{"formula": "hexagonal vanadium diboride", "case": "(0001) biaxial strain, ε = -1.6%", "xc": "r2SCAN meta-GGA", "lattice parameter a [Å]": 2.939, "cell length c [Å]": 3.041, "mass per unit volume [g cm⁻³]": 5.295, "avg. NN distance rNN [Å]": 1.891, "distance from boron to the closest atom in its first coordination shell [Å]": 1.697, "longest B–neighbour distance in the first coordination sphere [Å]": 1.697, "measured": "unstrained VB2 (P6/mmm): a = 3.006, c = 3.056 Å, density 5.05 g/cm³"}
{"formula": "SrLaAgZn", "sg": "Pm, monoclinic", "case": "Pm-ordered, unlike-pair fraction 50%", "xc": "r2SCAN meta-GGA", "lattice parameter a [Å]": 4.041, "lattice parameter b [Å]": 4.861, "cell length c [Å]": 6.202, "mass per unit volume [g cm⁻³]": 5.677, "avg. NN distance rNN [Å]": 3.062}
{"formula": "Sn3Pb3STe5", "sg": "Cm, monoclinic", "case": "(001) biaxial strain, ε = -0.8%", "xc": "HSE06 hybrid DFT", "lattice parameter a [Å]": 23.49, "lattice parameter b [Å]": 4.455, "cell length c [Å]": 7.827, "mass per unit volume [g cm⁻³]": 7.062, "avg. NN distance rNN [Å]": 2.986, "distance from tin to the closest atom in its first coordination shell [Å]": 2.627}
{"formula": "nickel", "sg": "R-3m, rhombohedral", "xc": "DFT (PBEsol)", "lattice parameter a [Å]": 2.447, "cell length c [Å]": 18.06, "mass per unit volume [g cm⁻³]": 9.368, "avg. NN distance rNN [Å]": 2.447, "measured": "Ni (Fm-3m): density 8.9 g/cm³ (fibre)"}